beta-SiC, Mo replacing Si (Mo_Si), in the q = +2 charge state; r2SCAN; on-site force constant of Mo (in any direction): 33.8 eV/Å²